Calculated properties

[DFT-PBEsol] intermetallic W7Mo (space group C2/m): density of states within about 0.2 eV of the Fermi level = 0.494 states/eV per atom
[DFT-PBEsol] intermetallic Fe4Co5Pt (space group Cmmm), +1% axial strain in the [001] direction: lattice constant a = 2.774 Å, lattice constant b = 4.128 Å, lattice constant c = 20.13 Å, density = 10.28 g/cm³, mean distance to the nearest neighbour = 2.402 Å, shortest distance from Fe to its first shell of neighbours = 2.374 Å
[r2SCAN+D3(BJ)] In2SbBi (space group P4mm): density of states within about 0.2 eV of the Fermi level = 0.232 states/eV per atom, mean Fermi velocity = 6.904 10⁵ m/s
[MACE-MPA-0 (machine-learned potential)] Ni3ISn2N (space group R3m), -1.5% axial strain in the [1-100] direction: volume = 17.3 Å³ per atom